Simulation summary

gas-phase reaction HfEtCl3 → HfEtCl2 + Cl by PBE0-D3(BJ) (remark: not checked against measurements) => bond dissociation enthalpy at 298 K 520.7 kJ/mol, reaction entropy at 298 K and 1 bar 145 J/(mol K)
gas-phase reaction CoCp(CO)(NH3) → CoCp(CO) + NH3 by ωB97M-V//PBE0-D3(BJ) (remark: this method missed its lab check; a ground state's spin is unsure) => bond dissociation enthalpy at 298 K 50.8 kJ/mol, Gibbs energy of reaction at 298 K and 1 bar 16 kJ/mol, Gibbs energy of reaction at 500 K and 1 bar -9 kJ/mol, Gibbs energy of reaction at 700 K and 1 bar -34 kJ/mol
gas-phase reaction LaFCl2 → LaCl2 + F by PBE0-D3(BJ) (remark: not checked against measurements) => bond dissociation enthalpy at 298 K 649.5 kJ/mol, reaction entropy at 298 K and 1 bar 120 J/(mol K)
gas-phase reaction SnMe3Cl → SnMe2Cl + Me by PBE0-D3(BJ) => bond dissociation enthalpy at 298 K 281.3 kJ/mol, reaction entropy at 298 K and 1 bar 164 J/(mol K)
the gas-phase reaction SnMe3(SiH3) → SnMe3 + SiH3 by ωB97M-V//PBE0-D3(BJ) => bond dissociation enthalpy at 298 K 281.2 kJ/mol, Gibbs energy of reaction at 298 K and 1 bar 234 kJ/mol, Gibbs energy of reaction at 500 K and 1 bar 200 kJ/mol, Gibbs energy of reaction at 700 K and 1 bar 167 kJ/mol
gas-phase reaction SnMe3(OMe) → SnMe3 + OMe by CCSD(T)//PBE0-D3(BJ) (remark: not checked against measurements) => bond dissociation enthalpy at 298 K 349.4 kJ/mol
gas-phase reaction Hf(NH2)2(NMe2)2 → Hf(NH2)(NMe2)2 + NH2 by PBE0-D3(BJ) (remark: not checked against measurements) => bond dissociation enthalpy at 298 K 425.3 kJ/mol, reaction entropy at 298 K and 1 bar 156 J/(mol K)
the gas-phase reaction CoCl2(PH3) → CoCl2 + PH3 by ωB97M-V//PBE0-D3(BJ) (remark: this method missed its lab check) => bond dissociation enthalpy at 298 K 56.8 kJ/mol, Gibbs energy of reaction at 298 K and 1 bar 24 kJ/mol, Gibbs energy of reaction at 500 K and 1 bar 1 kJ/mol, Gibbs energy of reaction at 700 K and 1 bar -23 kJ/mol
gas-phase reaction WO2(NEtMe)2 → WO2(NEtMe) + NEtMe by CCSD(T)//PBE0-D3(BJ) (remark: not checked against measurements) => bond dissociation enthalpy at 298 K 368.2 kJ/mol
gas-phase reaction Ti(CH2tBu)Cl3 → TiCl3 + CH2tBu by PBE0-D3(BJ) => bond dissociation enthalpy at 298 K 201.9 kJ/mol, reaction entropy at 298 K and 1 bar 189 J/(mol K)
gas-phase reaction WF6(PH3) → WF6 + PH3 by r2SCAN-D4//PBE0-D3(BJ) (remark: this method missed its lab check; a ligand is only loosely held) => bond dissociation enthalpy at 298 K 0.6 kJ/mol
gas-phase reaction Hf(NMe2)3(NEtMe) → Hf(NMe2)2(NEtMe) + NMe2 by r2SCAN-D4//PBE0-D3(BJ) (remark: not checked against measurements) => bond dissociation enthalpy at 298 K 366.8 kJ/mol
gas-phase reaction Zr(OH)(OMe)3 → Zr(OH)(OMe)2 + OMe by PBE0-D3(BJ) (remark: not checked against measurements) => bond dissociation enthalpy at 298 K 447.8 kJ/mol, reaction entropy at 298 K and 1 bar 166 J/(mol K)
the gas-phase reaction Cr(CO)5(N2) → Cr(CO)5 + N2 by ωB97M(2)//PBE0-D3(BJ) (remark: this method missed its lab check) => bond dissociation enthalpy at 298 K 100.4 kJ/mol
gas-phase reaction GeEt3 → GeEt2 + Et by PBE0-D3(BJ) => bond dissociation enthalpy at 298 K 194.6 kJ/mol, reaction entropy at 298 K and 1 bar 188 J/(mol K)
gas-phase reaction RhF3 → RhF2 + F by PBE0-D3(BJ) (remark: not checked against measurements) => bond dissociation enthalpy at 298 K 245.6 kJ/mol, reaction entropy at 298 K and 1 bar 113 J/(mol K)
the gas-phase reaction S(NMe2)2 → S(NMe2) + NMe2 by PBE0-D3(BJ) (remark: not checked against measurements) => bond dissociation enthalpy at 298 K 195.1 kJ/mol, reaction entropy at 298 K and 1 bar 205 J/(mol K)
gas-phase reaction TaCl4(NEtMe) → TaCl3(NEtMe) + Cl by ωB97M(2)//PBE0-D3(BJ) => bond dissociation enthalpy at 298 K 367.4 kJ/mol
the gas-phase reaction SbBr2 → SbBr + Br by CCSD(T)//PBE0-D3(BJ) => bond dissociation enthalpy at 298 K 252.2 kJ/mol
the gas-phase reaction Pt(CO)3(CNMe) → Pt(CO)2(CNMe) + CO, CNMe: methyl isocyanide by r2SCAN-D4//PBE0-D3(BJ) (remark: not checked against measurements) => bond dissociation enthalpy at 298 K 70.7 kJ/mol
gas-phase reaction WF6(PMe3) → WF6 + PMe3 by PBE0-D3(BJ) (remark: this method missed its lab check) => bond dissociation enthalpy at 298 K 65.8 kJ/mol, reaction entropy at 298 K and 1 bar 150 J/(mol K)
the gas-phase reaction ZrCl3(OPh) → ZrCl3 + OPh by r2SCAN-D4//PBE0-D3(BJ) (remark: not checked against measurements) => bond dissociation enthalpy at 298 K 397.5 kJ/mol
gas-phase reaction B(NHtBu)3 → B(NHtBu)2 + NHtBu by ωB97M-V//PBE0-D3(BJ) (remark: not checked against measurements) => bond dissociation enthalpy at 298 K 482.7 kJ/mol, Gibbs energy of reaction at 298 K and 1 bar 417 kJ/mol, Gibbs energy of reaction at 500 K and 1 bar 370 kJ/mol, Gibbs energy of reaction at 700 K and 1 bar 324 kJ/mol
gas-phase reaction SbMe2(NMe2) → SbMe2 + NMe2 by r2SCAN-D4//PBE0-D3(BJ) (remark: not checked against measurements) => bond dissociation enthalpy at 298 K 196.2 kJ/mol
gas-phase reaction BMe3(NH3) → BMe3 + NH3 by PBE0-D3(BJ) (remark: this method missed its lab check) => bond dissociation enthalpy at 298 K 61.9 kJ/mol, reaction entropy at 298 K and 1 bar 174 J/(mol K)
gas-phase reaction Ga(NH2)2(NMe2) → Ga(NH2)(NMe2) + NH2 by ωB97M-V//PBE0-D3(BJ) (remark: not checked against measurements) => bond dissociation enthalpy at 298 K 374.1 kJ/mol, Gibbs energy of reaction at 298 K and 1 bar 325 kJ/mol, Gibbs energy of reaction at 500 K and 1 bar 292 kJ/mol, Gibbs energy of reaction at 700 K and 1 bar 259 kJ/mol
gas-phase reaction Ta(SiH3)F4 → Ta(SiH3)F3 + F by r2SCAN-D4//PBE0-D3(BJ) => bond dissociation enthalpy at 298 K 585.3 kJ/mol
the gas-phase reaction Zr(SiH3)Cl3 → Zr(SiH3)Cl2 + Cl by ωB97M-V//PBE0-D3(BJ) (remark: not checked against measurements) => bond dissociation enthalpy at 298 K 496.9 kJ/mol, Gibbs energy of reaction at 298 K and 1 bar 451 kJ/mol, Gibbs energy of reaction at 500 K and 1 bar 420 kJ/mol, Gibbs energy of reaction at 700 K and 1 bar 389 kJ/mol
gas-phase reaction AuMe3(SMe2) → AuMe3 + Me2S by ωB97M(2)//PBE0-D3(BJ) (remark: this method missed its lab check) => bond dissociation enthalpy at 298 K 125.5 kJ/mol
gas-phase reaction AlFCl2 → AlCl2 + F by r2SCAN-D4//PBE0-D3(BJ) (remark: not checked against measurements) => bond dissociation enthalpy at 298 K 626.3 kJ/mol
gas-phase reaction TeHBr → TeH + Br by ωB97M-V//PBE0-D3(BJ) (remark: spin-orbit coupling is treated only roughly) => bond dissociation enthalpy at 298 K 189.7 kJ/mol, Gibbs energy of reaction at 298 K and 1 bar 159 kJ/mol, Gibbs energy of reaction at 500 K and 1 bar 138 kJ/mol, Gibbs energy of reaction at 700 K and 1 bar 116 kJ/mol
the gas-phase reaction AlH2(OH) → AlH2 + OH by PBE0-D3(BJ) (remark: not checked against measurements) => bond dissociation enthalpy at 298 K 518.6 kJ/mol, reaction entropy at 298 K and 1 bar 144 J/(mol K)